Calculated properties

- amorphous multicomponent oxide with In, Ga and Zn cations in a mole ratio of 1:1:2, O atom (bonded to 1 In and 2 Ga at 1.85 to 2.24 Å), no defects, quench #7: LAK on r²SCAN geometries (remark: such values missed their lab check; a learned potential made the glass) C_Q(¹⁷O) 4.15 MHz
- amorphous multicomponent oxide with In, Ga and Zn cations in a mole ratio of 3:2:1, O atom (bonded to 3 In and 1 Ga at 1.93 to 2.27 Å), no defects, quench #4: r²SCAN with semicore states (remark: such values missed their lab check; a learned potential made the glass) C_Q(¹⁷O) 1.31 MHz
- amorphous multicomponent oxide with In, Ga and Zn cations in a mole ratio of 5:1:3, O atom (bonded to 1 In and 3 Zn; 3.02 Å from the defect) at an O vacancy (charge +2; the missing O was bonded to 3 In and 1 Zn; nearest metals Zn at 2.1 Å, In at 2.5 Å, In at 2.6 Å, In at 2.8 Å and Zn at 3.1 Å): LAK on r²SCAN geometries (remark: such values missed their lab check; a learned potential made the glass; includes a lasting rearrangement of the glass; the sign means little, as η is near 1) C_Q(¹⁷O) 2.13 MHz
- amorphous InZnO_x (In/Zn = 1/3), O atom (bonded to 1 In and 3 Zn; 2.49 Å from the defect) at an O vacancy with one H 3.0 Å away (charge -1; as H on metal; the missing O was bonded to 1 In and 3 Zn; the metals nearest to the vacant site are Zn at 1.4 Å, Zn at 1.5 Å, In at 2.1 Å, Zn at 2.5 Å and Zn at 3.2 Å): HSE06 on r²SCAN geometries (remark: such values missed their lab check; a learned potential made the glass; it may ionize in a larger cell; metals trap two of the electrons, and in HSE06 such forms are almost never as stable as charge +1; the sign means little, as η is near 1) C_Q(¹⁷O) 1.40 MHz
- amorphous GaZnO_x (Ga/Zn = 1/2), O atom (bonded to 1 Ga and 2 Zn; to 1 Ga and 3 Zn without the defect; 2.17 Å from the defect) at an O vacancy (charge +2; the missing O was bonded to 1 Ga and 3 Zn; nearest metals Ga at 2.1 Å, Zn at 2.4 Å, Zn at 2.4 Å, Zn at 2.6 Å and Zn at 3.3 Å): HSE06 on r²SCAN geometries (remark: such values missed their lab check; a learned potential made the glass; includes a lasting rearrangement of the glass) C_Q(¹⁷O) 4.91 MHz
- amorphous Ga-Zn oxide (Ga:Zn = 2:1), O atom (bonded to 2 Ga and 1 Zn; 3.02 Å from the defect) at an O vacancy (charge +2; the missing O was bonded to 2 Ga and 2 Zn; nearest metals Ga at 2.2 Å, Zn at 2.4 Å, Ga at 2.4 Å, Zn at 2.7 Å and Zn at 2.8 Å): r²SCAN (remark: such values missed their lab check; a learned potential made the glass) C_Q(¹⁷O) 5.31 MHz, electric-field-gradient (EFG) asymmetry η 0.32
- amorphous GaZnO_x (Ga/Zn = 5/1), O atom (bonded to 3 Ga; 3.18 Å from the defect) at an O vacancy (charge +2; the missing O was bonded to 3 Ga; nearest metals Ga at 1.8 Å, Ga at 2.4 Å, Ga at 2.6 Å, Ga at 2.9 Å and Ga at 3.3 Å): LAK on r²SCAN geometries (remark: such values missed their lab check; a learned potential made the glass; includes a lasting rearrangement of the glass) C_Q(¹⁷O) 5.42 MHz
- amorphous In-Zn oxide (In:Zn = 2:1), O atom (bonded to 3 In and 1 Zn at 1.97 to 2.25 Å), defect-free, quenched sample 6: LAK on r²SCAN geometries (remark: such values missed their lab check; a learned potential made the glass) C_Q(¹⁷O) 2.07 MHz
- amorphous In-Ga-Zn oxide (In:Ga:Zn = 3:1:1), O atom (bonded to 4 In at 2.13 to 2.23 Å), defect-free, quenched sample 5: r²SCAN with semicore states (remark: such values missed their lab check; a learned potential made the glass; the sign means little, as η is near 1) C_Q(¹⁷O) -1.57 MHz
- InGaZnO4 (amorphous, quench rate = 270 K/ps), O atom (bonded to 1 In, 1 Ga and 2 Zn; 3.06 Å from the defect) at an O vacancy with one H 4.0 Å away (charge +1; as H on metal; the missing O was bonded to 1 In and 2 Zn; the metals nearest to the vacant site are Zn at 1.8 Å, In at 2.2 Å, Zn at 2.3 Å, In at 2.8 Å and Ga at 3.1 Å): HSE06 on r²SCAN geometries (remark: such values missed their lab check; a learned potential made the glass; includes a lasting rearrangement of the glass) C_Q(¹⁷O) 2.28 MHz
- amorphous In-Zn oxide (In:Zn = 5:1), O atom (bonded to 3 In; to 4 In without the defect; 3.45 Å from the defect) at an O vacancy holding one H (charge +1; as H on metal; the missing O was bonded to 2 In and 1 Zn; nearest metals Zn at 1.9 Å, In at 2.2 Å, In at 2.5 Å, Zn at 3.2 Å and In at 3.2 Å): r²SCAN (remark: such values missed their lab check; a learned potential made the glass) C_Q(¹⁷O) 4.61 MHz, electric-field-gradient (EFG) asymmetry η 0.21
- amorphous multicomponent oxide with In, Ga and Zn cations in a mole ratio of 1:2:1, O atom (bonded to 1 In and 2 Ga at 1.82 to 2.10 Å) (the highest in coupling of 3 such), no defects, quench #5: r²SCAN with semicore states (remark: such values missed their lab check; a learned potential made the glass) C_Q(¹⁷O) 5.57 MHz
- amorphous InGaO_x (In/Ga = 3/1), O atom (bonded to 3 In and 1 Ga; 3.74 Å from the defect) at interstitial H (charge -1; as a hydroxyl; nearest metals In at 2.6 Å, In at 2.6 Å, In at 3.0 Å, In at 3.0 Å and Ga at 3.2 Å): LAK on r²SCAN geometries (remark: such values missed their lab check; a learned potential made the glass; it may ionize in a larger cell; metals trap two of the electrons, and in HSE06 such forms are almost never as stable as charge +1; includes a lasting rearrangement of the glass) C_Q(¹⁷O) -2.64 MHz
- amorphous form of Ga2O3, O atom (bonded to 3 Ga; 3.01 Å from the defect) at an O vacancy holding one H (charge -1; as H on metal; the missing O was bonded to 3 Ga; nearest metals Ga at 1.4 Å, Ga at 1.7 Å, Ga at 2.1 Å, Ga at 3.1 Å and Ga at 3.5 Å): HSE06 on r²SCAN geometries (remark: such values missed their lab check; a learned potential made the glass; metals trap two of the electrons) C_Q(¹⁷O) 4.36 MHz
- amorphous InGaO_x (In/Ga = 2/1), O atom (bonded to 3 In and 1 Ga; 4.00 Å from the defect) at an O vacancy holding one H (charge -1; as H on metal; the missing O was bonded to 4 In; nearest metals In at 2.1 Å, In at 2.2 Å, In at 2.3 Å, In at 2.4 Å and Ga at 2.7 Å): LAK on r²SCAN geometries (remark: such values missed their lab check; a learned potential made the glass; it may ionize in a larger cell; metals trap two of the electrons, and in HSE06 such forms are almost never as stable as charge +1) C_Q(¹⁷O) -2.36 MHz
- amorphous In-Ga-Zn oxide (In:Ga:Zn = 5:1:6), O atom (of a hydroxyl; neighbours Ga at 1.96 Å (which has 5 O), In at 2.18 Å (6 O), Zn at 2.33 Å (5 O); H at 0.974 Å; 0.97 Å from the defect) at interstitial H (charge -1; as a hydroxyl; nearest metals Zn at 2.4 Å, Zn at 2.4 Å, Zn at 2.4 Å, Ga at 2.6 Å and In at 2.7 Å): HSE06 on r²SCAN geometries (remark: such values missed their lab check; a learned potential made the glass; it may ionize in a larger cell; metals trap two of the electrons, and in HSE06 such forms are almost never as stable as charge +1; includes a lasting rearrangement of the glass) C_Q(¹⁷O) -6.30 MHz, electric-field-gradient (EFG) asymmetry η 0.64
- amorphous GaZnO_x (Ga/Zn = 1/1), O atom (bonded to 2 Ga and 2 Zn; 2.88 Å from the defect) at interstitial H (charge -1; as a hydroxyl; nearest metals Zn at 2.5 Å, Zn at 2.6 Å, Zn at 3.0 Å, Ga at 3.0 Å and Zn at 3.2 Å): LAK on r²SCAN geometries (remark: such values missed their lab check; a learned potential made the glass; metals trap two of the electrons) C_Q(¹⁷O) -3.70 MHz
- amorphous multicomponent oxide with In, Ga and Zn cations in a mole ratio of 1:3:2, O atom (bonded to 1 In, 1 Ga and 2 Zn at 1.81 to 2.48 Å), no defects, quench #8: LAK on r²SCAN geometries (remark: such values missed their lab check; a learned potential made the glass) C_Q(¹⁷O) -2.47 MHz
- amorphous InZnO_x (In/Zn = 1/1), O atom (bonded to 1 In and 3 Zn; 3.14 Å from the defect) at an O vacancy with one H 3.6 Å away (charge -1; as H on metal; the missing O was bonded to 1 In and 3 Zn; the metals nearest to the vacant site are In at 2.0 Å, Zn at 2.1 Å, In at 2.4 Å, In at 2.6 Å and Zn at 3.1 Å): HSE06 on r²SCAN geometries (remark: such values missed their lab check; a learned potential made the glass; it may ionize in a larger cell; metals trap two of the electrons, and in HSE06 such forms are almost never as stable as charge +1) C_Q(¹⁷O) -3.17 MHz
- amorphous InGaO_x (In/Ga = 1/5), O atom (bonded to 1 In and 2 Ga; 2.63 Å from the defect) at interstitial H (charge -1; as H on metal; nearest metals In at 1.8 Å, In at 2.0 Å, Ga at 2.8 Å, Ga at 2.8 Å and In at 3.2 Å): HSE06 on r²SCAN geometries (remark: such values missed their lab check; a learned potential made the glass; usually not the lowest form at this charge; includes a lasting rearrangement of the glass) C_Q(¹⁷O) 5.83 MHz
- amorphous multicomponent oxide with In, Ga and Zn cations in a mole ratio of 2:3:1, O atom (bonded to 1 In, 2 Ga and 1 Zn; 2.51 Å from the defect) at an O vacancy holding one H (charge -1; as H on metal; the missing O was bonded to 2 In, 1 Ga and 1 Zn; nearest metals In at 1.7 Å, Zn at 2.2 Å, Ga at 2.3 Å, In at 3.1 Å and Ga at 3.4 Å): r²SCAN (remark: such values missed their lab check; a learned potential made the glass; it may ionize in a larger cell; metals trap two of the electrons, and in HSE06 such forms are almost never as stable as charge +1) C_Q(¹⁷O) 2.18 MHz, electric-field-gradient (EFG) asymmetry η 0.86
- amorphous InGaO_x (In/Ga = 1/2), O atom (bonded to 2 In and 1 Ga; to 3 In and 1 Ga without the defect; 2.24 Å from the defect) at an O vacancy (charge +2; the missing O was bonded to 2 In and 1 Ga; nearest metals Ga at 2.2 Å, In at 2.5 Å, Ga at 2.5 Å, In at 2.9 Å and In at 3.5 Å): r²SCAN (remark: such values missed their lab check; a learned potential made the glass) C_Q(¹⁷O) 4.59 MHz, electric-field-gradient (EFG) asymmetry η 0.29
- amorphous In-Zn oxide (In:Zn = 1:2), O atom (bonded to 2 In and 3 Zn; to 2 In and 2 Zn without the defect; 2.53 Å from the defect) at interstitial H (charge -1; as H on metal; nearest metals Zn at 1.6 Å, Zn at 1.9 Å, In at 2.2 Å, Zn at 3.0 Å and In at 3.4 Å): r²SCAN (remark: such values missed their lab check; a learned potential made the glass; usually not the lowest form at this charge) C_Q(¹⁷O) 1.71 MHz, electric-field-gradient (EFG) asymmetry η 0.77
- amorphous GaZnO_x (Ga/Zn = 1/5), O atom (bonded to 1 Ga and 3 Zn; 3.30 Å from the defect) at interstitial H (charge -1; as H on metal; nearest metals Zn at 1.6 Å, Ga at 2.6 Å, Zn at 2.7 Å, Zn at 3.0 Å and Ga at 3.0 Å): HSE06 on r²SCAN geometries (remark: such values missed their lab check; a learned potential made the glass; usually not the lowest form at this charge; includes a lasting rearrangement of the glass) C_Q(¹⁷O) 5.57 MHz